Calculated properties

We ran PBEsol ΔSCF on r2SCAN+rVV10 geometries on a C atom (in C2H4O; bonded to 3 H and C) of reacted MeCHO (inserted into a surface Si-O bond) on amorphous SiO2 with 4.1 F per nm² (coverage 0.69 per nm²) (remark: not checked against measurements; one small patch, and a learned potential made the glass; the surface is metastable, as it has a lower form; other products may be lower) and found that its core-level C 1s binding-energy shift (relative to C bonded to 3 H and C in gaseous MeCHO) is -0.89 eV.

We ran r2SCAN-D4//ωB97X-D3(BJ) on gaseous RuS3⁻ (doublet, anion of: ruthenium trisulfide) and found that its electronic energy of the quartet relative to the doublet is 0.16 eV.

We ran DFT (r2SCAN) on an O atom (bonded to 1 In and 2 Zn; to 1 In and 3 Zn without the defect; 2.12 Å from the defect) at an O vacancy (charge +2; the missing O was bonded to 2 In and 1 Zn; nearest metals In at 2.0 Å, In at 2.1 Å, Zn at 2.8 Å, Zn at 3.5 Å and Ga at 3.6 Å) in amorphous InGaZnO4 (a-InGaZnO4) (remark: such values missed their lab check; a learned potential made the glass; includes a lasting rearrangement of the glass) and found that its quadrupole coupling C_Q of ¹⁷O is 5.16 MHz and its field-gradient asymmetry η is 0.39.

When the reaction Hf* + F* + C2H6(g) → Hf(C2H5)* + HF(g) at a top Hf atom (originally bonded to already come out onto the surface, 6.3 Å from its site, and has 6 F) on F-covered monoclinic HfO2(-111), 18.3 F atoms/nm² (on a reconstructed surface, cell area 1.31 nm²) is calculated with RPBE//r2SCAN+rVV10 (remark: not checked against measurements; the surface has many rebuilt forms, and lower ones may exist; the surface is metastable, as it has a lower form), the reaction energy of the ligand's uptake is 2.50 eV.

When interstitial O diffusion in Nb (path: the lowest for long-range travel) is calculated with DFT (r2SCAN) (remark: an unconfirmed saddle; the same calculation in PBEsol missed its lab check), the lowest principal value of the saddle's elastic dipole less the ground state's orientation average (positive if it expands the crystal) is 0.7 eV, the middle principal value of the saddle's elastic dipole less the ground state's orientation average (positive if it expands the crystal) is 4.8 eV and the highest principal value of the saddle's elastic dipole less the ground state's orientation average (positive if it expands the crystal) is 4.8 eV.

When gaseous Mo(C4H6)(CO)2⁻ (doublet, anion of: (butadiene)dicarbonylmolybdenum) is calculated with ωB97X-D3(BJ), the zero-point energy is 2.784 eV.

When the reaction cyclo[CCHCH(O)CH2CH2CH]* → cyclo[CCCH2CH2CH(O)CH]* + H* on Ru(0001) is calculated with harmonic transition-state theory on rev-vdW-DF2 (remark: this method missed its lab check on barriers), the log10 of the forward rate constant in s⁻¹ (200 °C) is 9.7, the log10 of the forward rate constant in s⁻¹ (300 °C) is 10.3, the log10 of the forward rate constant in s⁻¹ (400 °C) is 10.7 and the log10 of the backward rate constant in s⁻¹ (300 °C, per site at unit coverages) is 7.1.

We ran HSE06 on r2SCAN geometries on InAs (F-43m) at a substitutional Be doping level of 6.6×10²⁰ cm⁻³ (In-site dopant fraction x = 3.7%) (periodically repeated neutral impurity, at the pure host's r2SCAN+rVV10 lattice constants, SOC not included) (remark: not checked against measurements) and found that its band velocity relative to the undoped band's (corrected for the array's band folding, at the Fermi surface) is 0.98, its spectral weight kept by the unfolded band (at the Fermi surface) is 98 %, its share of the band on Be (at the Fermi surface) is 0.5 % and its share of the band on the replaced atom before doping (at the Fermi surface) is 1.0 %.

When the etch step (*N)2(*NH)Si(OH) + HCl(g) → (*N)2SiCl(OH)···*NH2 (HCl adding across the Si-N back bond (to *NH)) on β-Si3N4(0001) with 6.0 NH2 and 6.0 NH per nm² (1.50 nm² cell) is calculated with HSE06-D3(BJ)//r2SCAN+rVV10 with a CCSD(T) cluster correction (remark: not checked against measurements), the adsorption energy before reaction (negative if bound) is -0.47 eV.

When N on C's site next to a vacancy of Si in 4H-SiC [P63mc] (4H polytype, charge 0, spin 3/2, on the hexagonal site of C and the quasi-cubic site of Si, about Cs symmetry, nucleus: N with 3 Si at 1.78 Å, part of the defect, 3.47 Å from the atom with the most spin) is calculated with r2SCAN on HSE06 geometries (remark: a state with opposed spins is lower; not HSE06's ground state), the quadrupole coupling eQVzz/h of ¹⁴N is -2.04 MHz and the net spin on the atom (in its Voronoi cell) is 0.056 electrons.

When the S_Si–V_Si complex in Si (charge +1, spin 1/2, about Cs symmetry, nucleus: Si with 3 Si at 2.34 Å, with the most spin) is calculated with PBEsol on HSE06 geometries (remark: the isotropic part lacks core polarization), the isotropic ²⁹Si hyperfine coupling a is -224 MHz and the axial ²⁹Si hyperfine coupling b (A∥ = a + 2b) is -41.1 MHz.

When the step along [011] on the (100) surface of cubic Al [Fm-3m, no. 225] (unreconstructed monatomic step, vicinal (7 -1 1) surface, terrace width 9.9 Å, Al atom with coordination number 10 (cutoff 3.41 Å)) is calculated with DFT (PBEsol), the outward displacement from the bulk site (normal to the vicinal surface) is 0.11 Å and the mean change in its bond lengths from the bulk is 0.7 %.

When WO2Cl2 adsorbed on the hydroxylated (0001) surface of α-Al2O3, with 15.3 bridging OH groups per nm² (0.73 intact molecules per nm²) is calculated with r2SCAN+rVV10 (remark: a bond of the surface opens), the net Bader charge on the adsorbate is -0.18 e and the vacuum level shift on adsorption is 1.21 eV.

We ran DFT (r2SCAN) on an O atom (bonded to 2 Ga and 2 Zn; 2.74 Å from the defect) at an O vacancy (charge 0; the missing O was bonded to 1 In, 1 Ga and 2 Zn; nearest metals Ga at 1.7 Å, Zn at 1.7 Å, Zn at 1.9 Å, In at 2.8 Å and Ga at 3.5 Å) in amorphous oxide with a metal composition of In:Ga:Zn = 1:3:6 (remark: such values missed their lab check; a learned potential made the glass; the sign means little, as η is near 1) and found that its quadrupole coupling C_Q of ¹⁷O is -2.52 MHz and its field-gradient asymmetry η is 0.93.

We ran RPBE//rev-vdW-DF2 on the reaction CH2CHCCH* → CH2CHCC* + H* on Mo(111) (remark: not checked against measurements) and found that its reaction energy (each species adsorbed separately) is -0.50 eV.

We ran r2SCAN+rVV10 on a free-standing (010) slab of monoclinic (P21/c) ZrO2 with 6 cation layers (after adsorption of 3 H2O per 27 Å² on each of the two surfaces) (remark: not checked against measurements) and found that its mean Bader charge of H2O bound to no cations (at the surface) is -0.01 e.

We ran RPBE on rescaled r2SCAN geometries on a B_i center in cubic AlOs [Pm-3m, no. 221] (p(B2H6) = p(H2) = 1 bar, assuming no compound formation) (remark: not checked against measurements; beyond the dilute limit, so only a formal value) and found that its log10 of the solubility in B atoms per host atom (400 °C) is -1.9 and its log10 of the solubility in B atoms per host atom (800 °C) is 0.8.

We ran transition-state theory on rev-vdW-DF2//r2SCAN+rVV10 on tetrakis(ethylmethylamido)hafnium adsorbed on a full inhibitor layer of pyridine (bound by pyridine → C5H4N* + ½ H2; 4.7 per nm²), less one molecule per cell, on pristine W(110) (at a gas pressure of 10 Pa, in a 1.48 nm² simulation cell) (remark: not checked against measurements; with estimated vibrations) and found that its log10 of the equilibrium fractional coverage by the intact molecule, ignoring reactions (250 °C) is -8.5.

When N on O's site in beta-Ga2O3 [C2/m] (on the O site with 3 Ga neighbours at a mean 1.87 Å, net spin 1 μB at charge 0 and 0 μB at charge -1, in a metastable form at charge -1) is calculated with hybrid DFT (HSE06), the mass-weighted displacement ΔQ between the charge states (0/-1) is 1.97 amu^½ Å and the largest displacement of an atom between the charge states (0/-1) is 0.19 Å.

When the reaction O(surface) + 2 HCl(g) → 2 Cl(surface) + H2O(g) on initially bare wurtzite ZnO(10-10) with 0.7 O/nm² each replaced by 2 Cl (simulation cell with a 1.34 nm² cross-section parallel to the surface) is calculated with RPBE//r2SCAN+rVV10 (remark: not checked against measurements), the mean reaction energy (from zero up to this coverage) is -1.85 eV.